{"formula": "the reaction Rh(EtCp)(cod)* → Rh(cyclo[CH2CH2CHCHCH2CHCHCH])(EtCp)* + H* on Rh(111) precovered with 5.7 NH per nm²", "case": "1.57 nm² cell, cod: 1,5-cyclooctadiene", "xc": "harmonic transition-state theory on r2SCAN+rVV10//rev-vdW-DF2", "remark": "the same calculation in rev-vdW-DF2 missed its lab check on clean surfaces' barriers; the slab's lower magnetic state isn't used; may be too fast, as any rise to the separated fragments isn't counted", "log10 of the forward rate coefficient in s⁻¹ at 200 °C": 4.9, "log10 of the forward rate coefficient in s⁻¹ at 300 °C": 6.3, "log10 of the forward rate coefficient in s⁻¹ at 400 °C": 7.3}
{"formula": "MoCp(CO)2(NO) adsorbed on Mo(321) precovered with 10.8 NH per nm²", "case": "A = 1.67 nm²", "xc": "r2SCAN+rVV10//rev-vdW-DF2", "remark": "the same calculation in rev-vdW-DF2 missed its lab check on clean surfaces; the surface itself rearranges; an adsorbed state may be short-lived; it may split as it lands; it binds differently on the clean surface", "adsorption energy difference from the bare surface (positive if weaker) [eV]": 5.03}
{"formula": "amorphous Ga-Zn oxide (Ga:Zn = 1:1)", "case": "Ga atom (bonded to 4 O; 3.46 Å from the defect) at an O vacancy (charge 0; the missing O was bonded to 2 Ga and 1 Zn; nearest metals Ga at 1.5 Å, Ga at 1.7 Å, Ga at 3.5 Å, Ga at 3.6 Å and Zn at 3.6 Å)", "xc": "LAK on r2SCAN geometries", "remark": "such values missed their lab check; a learned potential made the glass; includes a lasting rearrangement of the glass", "C_Q (e²qQ/h) of ⁷¹Ga [MHz]": -21.9}
{"formula": "tetragonal (P42/nmc) HfO2 co-doped with 9.38 at.% La and 9.38 at.% P (cation basis)", "case": "zero stress, one Hf26La3P3O64 special quasirandom structure (SQS)", "xc": "DFT-PBEsol", "remark": "the same calculation in r2SCAN+rVV10 missed its lab check; the tetragonal cell is distorted, and is tetragonal only on average", "energy above the monoclinic phase [meV per formula unit]": -88.7}